Ag1 C1 N1 O1 (space group P2$_{1}$/m, #11), As$_{\mathrm{O}}$, 1/8 substitution
functional: N12
remark: doubtful: it includes the strain energy of another functional's geometry
substitution energy: 1.72 eV

Hf1 Se1 Te3 Zr1 (space group Cm, #8), As$_{\mathrm{Te}}$ (site 2 of 3), 1/18 substitution
functional: PET-OMAD-S (machine-learned potential)
remark: doubtful: it includes the strain energy of another functional's geometry
substitution energy: 0.73 eV

orthorhombic germanium monosulfide (space group Pnma, #62), Sb$_{\mathrm{Ge}}$, 1/16 substitution
functional: r2SCAN+rVV10
remark: doubtful
substitution energy: 0.96 eV

chalcopyrite AgInS2 (space group I-42d), Ti substituting for Ag, 1 in 8
functional: HSE06
remark: doubtful: it includes the strain energy of another functional's geometry
substitution energy: -0.52 eV

Sc5Pt4Ga (space group P4/mmm), Al substituting for Ga, 1 in 4
functional: N12
remark: doubtful: it includes the strain energy of another functional's geometry
substitution energy: 0.43 eV

Ho1 In3 (space group Pm$\bar{3}$m, #221), Ca$_{\mathrm{Ho}}$, 1/8 substitution
functional: SevenNet-0 (machine-learned potential)
substitution energy: 0.22 eV

Al1 Ir1 W6 (space group Pm$\bar{3}$, #200), Sn$_{\mathrm{Al}}$, 1/4 substitution
functional: SCAN
remark: doubtful: it includes the strain energy of another functional's geometry
substitution energy: 1.79 eV

Rh2Ni2AsP (space group P4mm), Cu substituting for Rh (next to 1 P), 1 in 8
functional: r2SCAN
substitution energy: 1.75 eV

MgYAl (space group P31m), Sn substituting for Al (next to 3 Mg and 6 Y), 1 in 9
functional: PBEsol
substitution energy: -0.98 eV

Al3 La1 Si1 (space group I4mm, #107), In$_{\mathrm{Al}}$ (5-fold site), 1/15 substitution
functional: PBEsol
substitution energy: 0.35 eV

As2 Cu3 Fr3 (space group R$\bar{3}$m, #166), Sn$_{\mathrm{As}}$, 1/8 substitution
functional: PBEsol
substitution energy: 1.40 eV

Cr1 Ir6 Ru1 (space group P4/mmm, #123), Ag$_{\mathrm{Ru}}$, 1/4 substitution
functional: r2SCAN-L
remark: doubtful: it includes the strain energy of another functional's geometry
substitution energy: 1.16 eV